{"formula": "InGa5AsP2Sb3", "sg": "Cm", "xc": "DFT-PBE", "enthalpy of mixing ΔH_mix from the Cm end members InGa5As3Sb3 and InGa5P3Sb3 [meV/atom]": -0.472}